r2SCAN+rVV10 gives Al₄CO₄(010) (Cmc2₁) grown on CaGa₄O₇(100) (C2/c) a work of separation per unit area of 2.08 J/m2, a minimum distance across the interface d_min of 1.85 Å and a potential step due to the interface dipole of 0.942 eV.
r2SCAN+rVV10 gives Fm-3m Pt(100) on Pm-3m RbHgF3(100) (remark: this method failed a lab check: work of separation) a work of separation per unit area of 1.68 J/m2.
r2SCAN+rVV10 predicts that BeSe(110) (F4̄3m) grown on GdTaO₄(001) (P2/c) has a work of separation per unit area of 1.15 J/m2, a minimum distance across the interface d_min of 1.50 Å and a potential step due to the interface dipole of 0.455 eV.
r2SCAN+rVV10 gives Tb(101̄0) (P6₃/mmc) grown on Ba₂ZrO₄(001) (I4/mmm) (remark: this method failed a lab check: work of separation) a work of separation per unit area of 1.25 J/m2.
r2SCAN+rVV10 predicts that Fm-3m KH(110) on I-42d CuGaSe2(110) has a work of separation per unit area of 1.12 J/m2, a minimum distance across the interface d_min of 1.61 Å and a potential step due to the interface dipole of -3.62 eV.
r2SCAN+rVV10 predicts that Bi₂GeTe₄(0001) (R3̄m) grown on BP(110) (F4̄3m) has a work of separation per unit area of 0.202 J/m2, a minimum distance across the interface d_min of 2.58 Å and a potential step due to the interface dipole of -0.493 eV.
r2SCAN+rVV10 predicts that R-3m KNdTe2(10-11) on P63/mmc BN(0001), fit 2 has a work of separation per unit area of 0.222 J/m2, a minimum distance across the interface d_min of 3.03 Å and a potential step due to the interface dipole of 0.0247 eV.
r2SCAN+rVV10 gives Y₂MoO₆(110) (C2/c) grown on CuInS₂(103) (I4̄2d) a work of separation per unit area of 0.849 J/m2, a minimum distance across the interface d_min of 2.14 Å and a potential step due to the interface dipole of -0.820 eV.
r2SCAN+rVV10 predicts that BaSiN₂(010) (Cmce) grown on RbHgF₃(110) (Pm3̄m) has a work of separation per unit area of 1.04 J/m2, a minimum distance across the interface d_min of 2.57 Å and a potential step due to the interface dipole of -3.21 eV.
r2SCAN+rVV10 gives Mg(0001) (P6₃/mmc) grown on CoS₂(100) (Pa3̄) a work of separation per unit area of 1.23 J/m2, a minimum distance across the interface d_min of 2.37 Å and a contact potential difference (CPD) of -0.896 eV.
r2SCAN+rVV10 predicts that AlGaN₂(100) (Pmc2₁) [wurtzite (11-20)] grown on InGaN₂(010) (Pmc2₁) [wurtzite (10-10)] has a work of separation per unit area of 2.05 J/m2, a minimum distance across the interface d_min of 1.55 Å and a potential step due to the interface dipole of -0.271 eV.
r2SCAN+rVV10 gives Rh(111) in contact with HfO₂(1̄11) (baddeleyite structure) (remark: this method failed a lab check: a work of adhesion's change between two substrates) an interface separation energy of 1.47 J/m2, a work of adhesion (capped at twice the metal surface energy) of 1.47 J/m2 and a wetting angle θ of 117 °.
r2SCAN+rVV10 gives P-3m1 HfS2(0001) on I4/mcm KN3(100) a work of separation per unit area of 0.249 J/m2, a minimum distance across the interface d_min of 3.23 Å and a potential step due to the interface dipole of -0.00147 eV.
r2SCAN+rVV10 predicts that Tl(0001) in contact with W-terminated WC(0001) (tungsten carbide type) has an interface separation energy of 2.09 J/m2, a work of adhesion (capped at twice the metal surface energy) of 0.938 J/m2, a wetting angle θ of 0 ° and a metal–substrate distance of 2.55 Å.
r2SCAN+rVV10 gives ZrO₂(101) (P4₂/nmc) grown on CaSc₂O₄(100) (Pnma) a work of separation per unit area of 1.10 J/m2, a minimum distance across the interface d_min of 2.03 Å and a potential step due to the interface dipole of 1.47 eV.
r2SCAN+rVV10 gives GdInO₃(101̄0) (P6₃cm) grown on MgSe(100) (Fm3̄m) a work of separation per unit area of 0.812 J/m2, a minimum distance across the interface d_min of 1.96 Å and a potential step due to the interface dipole of -1.15 eV.